First-principles data

## MgCN$_{2}$ (magnesium cyanamide) (R$\bar{3}$m, no. 166)
RS-DDH results
computed widest gap near the Fermi level: 6.106 eV
computed gap between filled and empty levels: 6.106 eV

## MgSc$_{6}$SnN$_{8}$ (P$\bar{4}$2m, no. 111), substitutional silicon on the nitrogen site (next to 1 Mg and 3 Sc), 1 out of 16
HSE06 results
remark: doubtful
computed widest gap near the Fermi level: 0.887 eV

## ZrSn$_{3}$S$_{4}$Se$_{4}$ (C2/m, no. 12), substitutional bromine on the sulfur site (next to 2 Sn and 1 Zr), 1 out of 8
HSE06 results
computed widest gap near the Fermi level: 0.717 eV
computed gap between filled and empty levels: 0.000 eV

## ordered Mg$_{0.8}$Cd$_{0.2}$Te (R3m, no. 160), neutral vacancy on the tellurium sublattice (site 3 of 5), 30-site supercell
HSE06 results
computed widest gap near the Fermi level: 1.901 eV
computed gap between filled and empty levels: 1.901 eV

## BaZnSe$_{2}$ (P4$_{2}$/m, no. 84), substitutional gallium on the zinc site, 1 out of 8
HSE12 results
computed widest gap near the Fermi level: 2.142 eV
computed gap between filled and empty levels: 0.626 eV
net spin moment of the cell: 1 μB
largest spin moment on one atom: 0.210 μB

## CaHCl2 (P-1), Br substituting for Cl (site 1 of 2), 1 in 20
HSE06 results
computed widest gap near the Fermi level: 7.108 eV
computed gap between filled and empty levels: 7.108 eV

## Rb3OI (P63/mmc), neutral O vacancy, 30-atom cell
LAK results
remark: doubtful
computed widest gap near the Fermi level: 0.685 eV
computed gap between filled and empty levels: 0.000 eV

## CsBC$_{4}$N$_{4}$ (C2/c, no. 15)
HSE06 results
computed widest gap near the Fermi level: 8.158 eV
computed gap between filled and empty levels: 8.158 eV

## BaGa$_{4}$O$_{7}$ (C2/c, no. 15), substitutional sulfur on the oxygen site (site 3 of 4), 1 out of 14
LDA results
computed widest gap near the Fermi level: 2.357 eV
computed gap between filled and empty levels: 2.357 eV

## stannite copper zinc germanium sulfide (I$\bar{4}$2m, no. 121), substitutional titanium on the germanium site, 1 out of 4
HSE06 results
computed widest gap near the Fermi level: 1.750 eV
computed gap between filled and empty levels: 1.750 eV
observed: undoped Cu2ZnGeS4 (stannite, I-42m): band gap 2.25 eV (300 K, direct)

## ordered Ga$_{1.5}$Al$_{1.5}$BP$_{4}$ (R3m, no. 160), substitutional nitrogen on the phosphorus site (site 1 of 8), 1 out of 24
LDA results
computed widest gap near the Fermi level: 0.823 eV
computed gap between filled and empty levels: 0.823 eV

## K$_{2}$ThAu$_{2}$Te$_{4}$ (C2/m, no. 12), substitutional bismuth on the tellurium site (next to 2 Au), 1 out of 16
HSE06 results
computed widest gap near the Fermi level: 0.847 eV
computed gap between filled and empty levels: 0.000 eV